Computed values

rev-vdW-DF2 gives LiCuBi$_{2}$O$_{2}$S$_{2}$ (P$\bar{4}$m2) a bulk modulus of 82 GPa.
PBEsol predicts that Sc2FeAl4Ga2 (I4/mmm) (on the lattice of Sc2FeAl4Si2) has a calculated band gap E$_{g}$ of 0.00 eV.
MACE-MPA-0 (machine-learned potential) predicts that Co$_{2}$Al$_{3}$ (P$\bar{3}$m1) (+1% biaxial strain in the (11-20) plane) has an energy difference ΔE with respect to the unstrained lattice of 2.266 meV atom⁻¹ and a half-trace of the in-plane stress tensor (compression negative) of 2.596 GPa.
rev-vdW-DF2 predicts that BiRuO$_{3}$ (Pm$\bar{3}$m) has a cell volume per atom of 12.4 Å³/atom.
r2SCAN+D3(BJ) predicts that FeV$_{2}$S$_{6}$ (C2/m) (-1% uniaxial strain along [010]) has a unit cell dimension a of 14.86 Å, a unit-cell parameter b of 3.150 Å, a cell parameter along the c axis of 6.904 Å, a density ρ of 3.848 g/cm^3, a mean NN distance of 2.252 Å and a shortest V–neighbor distance in the first coordination shell of 2.179 Å.
HSE06+D3(BJ) gives PuNTe (P4/nmm) a net magnetization of 1.16 Bohr magnetons per atom.
PET-OMat-S (machine-learned potential) gives VRh (Cmmm) (-1% biaxial strain in the (001) plane) an energy difference ΔE with respect to the unstrained lattice of 3.322 meV atom⁻¹ and a half-trace of the in-plane stress tensor (compression negative) of -3.937 GPa.
MACE-MPA-0 (machine-learned potential) gives In3Ga3PAs5 (R3) (+1% uniaxial strain along [0001]) an energy difference ΔE with respect to the unstrained lattice of 0.853 meV atom⁻¹ and a uniaxial stress σ (positive in tension) of 1.039 GPa.
HSE06 gives Li$_{2}$SrGeSe$_{4}$ (I$\bar{4}$2m) (at 1.5 GPa) a calculated band gap E$_{g}$ of 2.22 eV.
r2SCAN gives AuLi$_{2}$ (Immm) (remark: doubtful) a cell volume per atom of 15.0 Å³/atom.
vdW-DF3-opt1 gives Zr2WAl2 (P4/mbm) a calculated band gap E$_{g}$ of 0.00 eV.
r2SCAN predicts that Ag2CoGeSe4 (Pmn21) (spins parallel) has a calculated band gap E$_{g}$ of 0.33 eV.
PBEsol predicts that HfVW$_{2}$O$_{10}$ (Cm) has a formation enthalpy of -2.49 eV per atom.
r2SCAN+SOC predicts that Zn$_{5}$Ir$_{6}$Al (Immm) has a N(E) within ~0.4 eV of E$_{F}$ of 0.669 states/eV per atom.
r2SCAN+SOC predicts that BaIn$_{6}$Pb$_{2}$ (P4/mmm) has a N(E) within ~0.2 eV of E$_{F}$ of 0.475 states/eV per atom.
mBEEF predicts that AuAg2Te2 (C2/m) (-1.2% biaxial strain in the (010) plane) has a N(E) within ~0.2 eV of E$_{F}$ of 0.257 states/eV per atom.